DFT results

When the Mn_Ga–N_i complex in gallium mononitride (charge 0, spin 5/2, about C1 symmetry, nucleus: Ga with 4 N at 1.93 to 1.96 Å, 3.1 Å from the atom with the most spin) is calculated with r2SCAN on HSE06 geometries (remark: a state with opposed spins is lower; not HSE06's ground state; the isotropic part lacks core polarization; in a test radical the isotropic part was over 25% off the all-electron value), the isotropic hyperfine parameter a(⁶⁹Ga) is 11.9 MHz and the dipolar hyperfine coupling T(⁶⁹Ga) (A∥ = A_iso + 2T) is 0.81 MHz.